First-principles data

GaHg2MgCuTe5 [C2]; r²SCAN; E_f: -0.40 eV per atom
FeTeSe [Pmn21]; Meep, on r2SCAN+rVV10 with the gap of HSE06; polarization extinction ratio (PER) of the wire grid at 365 nm: 45.9 dB; pass-axis transmittance of the wire grid at 365 nm: 61 %
ScYLi2C2 [P-4m2]; r²SCAN; magnetization M: 0.00 μ_B/atom
aluminum antimonate [I41md]; HSE; computed direct band gap: 3.57 eV; computed band gap with SOC: 3.58 eV; density: 5.79 g/cm³; decomposition energy (negative if stable): -109 meV/atom
Si3Se5S [P42/m]; r²SCAN; density: 2.34 g/cm³; decomposition energy (negative if stable): 27 meV/atom; cohesive energy of the solid: 3.83 eV per atom
Ir2Y5Si [I4/mcm]; r²SCAN; G: 24 GPa; modulus of elasticity: 65 GPa
Ni3Ca2LiH9 [P-3m1]; GGA-PBEsol; electrical resistivity at 300 K: 3.7 uOhm cm
Nb3CuO8 [P-1]; GGA-PBEsol; G: 46 GPa; modulus of elasticity: 127 GPa
gahnite (zinc aluminate); r²SCAN; r2SCAN high-frequency relative permittivity: 3.22
ScFeCo4ZnGa [I41md]; GGA-PBEsol; G: 90 GPa; modulus of elasticity: 232 GPa
lanthanum disilicate [Pnma]; r²SCAN; bulk elastic modulus: 105 GPa
(101)-oriented chalcopyrite silver aluminum selenide surface; r²SCAN; E_surf: 0.41 J/m^2